1. monoclinic hafnium oxide (P21/c), H_i, q = +1: HSE06 d(H–Hf) to the closest Hf atom 2.33 Å, spring constant for stretching between hydrogen and the closest hafnium atom 2.8 eV/Å², 4th shortest H–O interatomic distance 2.50 Å, k_stretch(H–O) for the 4th nearest O -0.6 eV/Å²